ZnRhSnS₄ in Imma was studied in r²SCAN, where its energy of formation equals -0.60 eV/atom.